DFT results

formula & space group & case & method & surface energy [J/m2] \\
\hline
CaBe2Ge2-type Ir$_2$GdSi$_2$ & - & (103) facet & r2SCAN+rVV10 & 2.07 \\
Be$_2$Re & P6$_3$/mmc, #194 & (10$\bar{1}$0) facet & DFT (r2SCAN) & 3.17 \\
ordered Cd$_{0.5}$Zn$_{0.5}$Te$_{0.25}$S$_{0.75}$ & C2, #5 & (101) facet & r2SCAN+rVV10 & 0.52 \\
LiNb3O8 & P21/c & (101) surface & DFT (r2SCAN) & 0.87 \\
TiCu$_4$Te$_4$ & I$\bar{4}$2m, #121 & (105) facet & DFT (r2SCAN) & 0.50 \\
cubic BaCl$_2$ & Fm$\bar{3}$m, #225 & (110) facet & r2SCAN+rVV10 & 0.37 \\
Nd$_2$Te$_4$O$_{11}$ & C2/c, #15 & (001) facet & DFT (r2SCAN) & 0.30 \\
LaPt2Si2 & P4/nmm & (111) surface & DFT (r2SCAN) & 1.33 \\
Al$_2$BaTe$_4$ & P4/nbm, #125 & (210) facet & r2SCAN+rVV10 & 0.44 \\
AlW$_2$B$_2$ & P4/mbm, #127 & (201) facet & DFT (r2SCAN) & 2.68 \\
GaMn$_2$Ge & P2$_1$, #4 & (100) facet & DFT (r2SCAN) & 1.08 \\
HgAg$_6$Br$_8$ & Fm$\bar{3}$m, #225 & (100) facet & DFT (r2SCAN) & 0.17 \\
Ga2Te3 & Cc & (13-3) surface & r2SCAN+rVV10 & 0.49 \\
Mn$_3$Ni$_2$O$_8$ & C2/m, #12 & (100) facet & r2SCAN+U+rVV10 & 0.93 \\
NiKSbO$_4$ & Cm, #8 & (100) facet & r2SCAN+U & 0.39 \\
BaRb$_2$O$_2$ & P2$_1$/c, #14 & (10$\bar{2}$) facet & DFT (r2SCAN) & 0.32 \\
SnPb$_3$O$_8$ & P3$_2$21, #154 & (10$\bar{1}$0) facet & DFT (r2SCAN) & 0.18 \\
Co$_8$NbHf$_2$Sc & R3m, #160 & (11$\bar{2}$6) facet & DFT (r2SCAN) & 2.42 \\
Bi$_2$O$_3$ & Pccn, #56 & (120) facet & DFT (r2SCAN) & 0.32 \\
ordered Mg$_{0.25}$Hg$_{0.5}$Zn$_{0.25}$Te & I$\bar{4}$, #82 & (102) facet & r2SCAN+rVV10 & 0.35 \\
PbCd$_3$Ca$_4$ & I4/mmm, #139 & (103) facet & DFT (r2SCAN) & 0.75 \\
ZnNi2O3(O2) & C2/m & (20-1) surface & DFT (r2SCAN) & 0.48 \\
Rh$_7$Nd$_3$Sb$_4$ & C2/m, #12 & (100) facet & DFT (r2SCAN) & 1.06 \\
BaAgZn & P-6m2 & (10-12) surface & DFT (r2SCAN) & 0.62 \\
A15 IrNb$_3$ & - & (210) facet & DFT (r2SCAN) & 2.82 \\
InV$_2$C & P6$_3$/mmc, #194 & (10$\bar{1}$0) facet & DFT (r2SCAN) & 1.73 \\
Co$_3$Te$_8$ & R$\bar{3}$, #148 & (02$\bar{2}$1) facet & r2SCAN+rVV10 & 0.67 \\
HgAg$_2$SiTe$_2$Se$_2$ & C2, #5 & (110) facet & DFT (r2SCAN) & 0.21 \\
AlCdCuTe$_3$ & C222$_1$, #20 & (100) facet & DFT (r2SCAN) & 0.42 \\
Te2O5 & P21 & (101) surface & DFT (r2SCAN) & 0.69 \\
GaHfCu$_2$ & P6$_3$/mmc, #194 & (11$\bar{2}$2) facet & DFT-PBEsol & 2.11 \\
CoNbAs & Pnma, #62 & (013) facet & DFT (r2SCAN) & 1.80 \\